Calculated properties

## HfTi2Se6 [C2/m], -2.4% biaxial strain in (001), no Poisson relaxation
r2SCAN results
DOS near EF (about ±0.2 eV): 0.109 states/eV per atom
strain energy: 13.48 meV atom⁻¹
mean biaxial stress (tension positive): -3.664 GPa

## RuCu3Al4 [P4/mmm]
PBEsol results
DOS near EF (about ±0.2 eV): 0.261 states/eV per atom

## WSi [P213], +4.5% axial strain in the [111] direction
HSE12 results
DOS near EF (about ±0.2 eV): 0.347 states/eV per atom

## rock-salt indium monoselenide, under 1.5 GPa pressure
HSE06 results
DOS near EF (about ±0.2 eV): 0.427 states/eV per atom
average Fermi velocity: 9.613 10⁵ m/s

## PdPb4 [Ccce], on the lattice of PdSn4
r2SCAN results
remark: doubtful
DOS near EF (about ±0.2 eV): 0.323 states/eV per atom

## LaNiRhSn2 [P4/nmm], -1.5% (001) biaxial strain
r2SCAN results
remark: doubtful
DOS near EF (about ±0.2 eV): 0.452 states/eV per atom

## ZrRhPdCu [Pmmm]
sX-LDA results
DOS near EF (about ±0.2 eV): 0.192 states/eV per atom

## B2 VRu [Pm-3m], +2.4% uniaxial strain along [111]
LDA results
DOS near EF (about ±0.2 eV): 1.622 states/eV per atom
average Fermi velocity: 3.068 10⁵ m/s
strain energy: 6.467 meV atom⁻¹
σ_uniaxial (tensile > 0): 6.739 GPa